First-principles data

Q: What does transition-state theory on optB88-vdW//r2SCAN+rVV10 give for the reaction C4H9S* → C4H8 + S* + H* at a full inhibitor layer of butanethiol (bound by BuSH + NH2* → C4H9S* + NH3; 3.8 per nm²) on aminated m-HfO2(001) with 3.8 bridging NH2/nm² and 3.8 bridging OH/nm² (A = 1.06 nm² per cell) (remark: r2SCAN+rVV10 missed its lab check on layers' densities and losses; a higher saddle may lie on the way; other bonds change too; the slab has a lower form; with estimated vibrations)?
A: The lg(k_forward/s⁻¹) at 250 °C is -13.0.

Task: estimate the transition-state theory on rev-vdW-DF2//r2SCAN+rVV10 result for the reaction C8H17S* → C8H16 + SH* at a full inhibitor layer of 1-octanethiol (bound by OctSH → C8H17S* + ½ H2; 5.6 per nm²) on clean TiN (100) facet (A = 1.78 nm² per cell) (remark: r2SCAN+rVV10 missed its lab check on layers' densities and losses; with estimated vibrations).
Answer: lg(k_forward/s⁻¹) at 250 °C -13.8